## wurtzite AlN [P63mc], B on Al's site next to interstitial H, charge 0, spin 1/2, about Cs symmetry, nucleus: Al with 4 N at 1.87 to 1.90 Å, 4.78 Å from the atom with the most spin, mean of 2 alike
DD-PBE0 on HSE06 geometries results
remark: this charge is never the stable one
²⁷Al CQ: 2.12 MHz
spin density integrated over the atom's Voronoi cell: 0.004 electrons